DFT results

Crystal; Space group; System; Functional; Remark; Ru site moment, m(Ru) [μ_B]
copper (Cu); Fm3̄m; solute Ru on the (111) surface, substitutional Ru in the topmost Cu layer midway between close-packed steps (type B, triangular microfacet), Ru–Ru spacing 7.6 Å in the step direction, unreconstructed vicinal (332) with 11.7 Å terraces; r2SCAN+rVV10 on rescaled PBEsol geometries; relaxed with another moment than this method's; 0.7
molybdenum (Mo); Im3̄m; solute Ru on the (110) surface, unreconstructed vicinal (5 4 1̄) surface, steps along [11̄1], terrace width 11.5 Å, one Ru per 8.1 Å of step length, Ru adatom attached to the step; PBEsol; -; 0.0